Simulation summary

r²SCAN+rVV10 predicts that BaPb(CO3)2 in Pm has a formation energy per atom of -2.0 eV atom⁻¹. r²SCAN+rVV10 predicts that gadolinium borate (GdBO3) in P21/c has a formation energy per atom of -3.3 eV atom⁻¹.